Calculated properties

transition-state theory on HSE06-D3(BJ)//r2SCAN+rVV10 run on amorphous HfO2 with 6.7 OH per nm², reaction O-H* + HfCp(NMe2)3 → O-Hf(C5H5)(NMe2)2* + HNMe2 (HfCp(NMe2)3 = (cyclopentadienyl)tris(dimethylamido)hafnium) at a full inhibitor layer of butylphosphonic acid (bound by BuPO3H2 + OH* → PC4H10O3* + H2O; 3.3 per nm²), 1.19 nm² cell, gas at 10 Pa (remark: not checked against measurements; from a constrained structure, not a true saddle; one patch of a glass that a learned potential made; with estimated vibrations) finished: log10 of the rate constant from the adsorbed state in s⁻¹ at 250 °C = -38.9
transition-state theory on ωB97M-V//r2SCAN+rVV10 run on amorphous Al2O3 with 7.2 OH per nm², reaction Hf(OiPr)4 → Hf(OiPr)3* + OiPr* (Hf(OiPr)4 = tetraisopropoxohafnium), 2.22 nm² cell, gas at 10 Pa (remark: r2SCAN+rVV10 missed its lab check on sticking probabilities; a higher saddle may lie on the way; an unconfirmed saddle; includes a surface proton's move; one patch of a glass that a learned potential made; other bonds change too; the saddle may be that of another motion; the slab has a lower form; with estimated vibrations) finished: log10 of the rate constant from the adsorbed state in s⁻¹ at 250 °C = 12.2
transition-state theory on optB88-vdW//r2SCAN+rVV10 run on non-crystalline SiO2 with 4.1 surface OH groups per square nanometer, reaction O-[C5H15N2Si]* + HfCl4 → O-HfCl3* + [C5H15N2Si]Cl at a full inhibitor layer of tris(dimethylamino)(methyl)silane (bound by SiMe(NMe2)3 + H* → SiC5H15N2* + C2H7N; 1.4 per nm²), less one molecule per cell,, 1.45 nm² cell, gas at 10 Pa (remark: not checked against measurements; one patch of a glass that a learned potential made; the slab has a lower form; with estimated vibrations) finished: log10 of the rate constant from the adsorbed state in s⁻¹ at 250 °C = -5.0
transition-state theory on optB88-vdW//r2SCAN+rVV10 run on clean Cu(111) surface, reaction RuO4 → RuO3* + O* at a full inhibitor layer of 1,2,4-triazole (bound by triazole → C2H2N3* + ½ H2; 5.4 per nm²), 1.48 nm² cell, gas at 10 Pa (remark: not checked against measurements; from a constrained structure, not a true saddle; the inhibitors move aside, over an unknown barrier; the rate leaves out the wait in a deeper state, so may be far too fast; the top may be a constrained point on the way into the layer; with estimated vibrations) finished: log10 of the rate constant from the adsorbed state in s⁻¹ at 250 °C = 8.0
transition-state theory on rev-vdW-DF2//r2SCAN+rVV10 run on bare W(110), reaction [C2H3O2]* + Hf(OiPr)4 → OiPr* + [C2H3O2]Hf(OiPr)3* (Hf(OiPr)4 = tetraisopropoxohafnium) at a full inhibitor layer of acetic acid (bound by AcOH → C2H3O2* + ½ H2; 7.4 per nm²), 1.48 nm² cell, gas at 10 Pa (remark: not checked against measurements; from a constrained structure, not a true saddle; with estimated vibrations) finished: log10 of the rate constant from the adsorbed state in s⁻¹ at 250 °C = -60.3
transition-state theory on ωB97M-V//r2SCAN+rVV10 run on a-Si3N4 surface bearing 4.3 NH2 groups and 4.3 NH groups per nm², reaction Mo(MeCp)(CO)2(NO) → Mo(MeCp)(CO)(NO)* + CO (Mo(MeCp)(CO)2(NO) = dicarbonyl(methylcyclopentadienyl)(nitrosyl)molybdenum) at a full inhibitor layer of acetic acid (bound by AcOH + NH2* → C2H3O2* + NH3; 4.3 per nm²), 1.16 nm² cell, gas at 10 Pa (remark: not checked against measurements; an unconfirmed saddle; its edge-sharing tetrahedra may be unusually reactive; one patch of a glass that a learned potential made; the slab has a lower form; with estimated vibrations) finished: log10 of the rate constant from the adsorbed state in s⁻¹ at 250 °C = -11.4
transition-state theory on rev-vdW-DF2//r2SCAN+rVV10 run on TiN(111), with a full layer of O in the places of the next N, and H on one O in three, reaction O-H* + MoCp2H2 → O-MoH2(C5H5)* + CpH (MoCp2H2 = bis(cyclopentadienyl)dihydridomolybdenum), 0.93 nm² cell, gas at 10 Pa (remark: this method missed its lab check on sticking probabilities; a higher saddle may lie on the way; a lower path may exist; with estimated vibrations) finished: log10 of the rate constant from the adsorbed state in s⁻¹ at 250 °C = -10.3
transition-state theory on optB88-vdW//r2SCAN+rVV10 run on bare Ru(0001), reaction [CH3S]* + Hf(NMe2)4 → NMe2* + [CH3S]Hf(NMe2)3 (Hf(NMe2)4 = tetrakis(dimethylamido)hafnium) at a full inhibitor layer of methanethiol (bound by MeSH → CH3S* + ½ H2; 6.3 per nm²), 1.57 nm² cell, gas at 10 Pa (remark: not checked against measurements; with estimated vibrations) finished: log10 of the rate constant from the adsorbed state in s⁻¹ at 250 °C = -15.7